{"formula": "Al3Sc", "sg": "Pm-3m", "case": "randomly placed interstitial H atoms, 12.0 per 100 lattice sites, begun on the site that a DFT search chose", "xc": "GGA-PBEsol", "remark": "the interstitials may not be on their most stable site", "energy change per interstitial atom on starting instead at the ML-potential-chosen site [eV]": 0.02}
{"formula": "TiSi2", "sg": "Cmcm", "case": "randomly placed interstitial O atoms, 12.1 per 100 lattice sites", "xc": "r2SCAN on PBEsol geometries", "remark": "the interstitials may not be on their most stable site; a cell changed shape, which a film might not allow", "energy change per interstitial if started instead on the site found by a later DFT search [eV]": 0.05}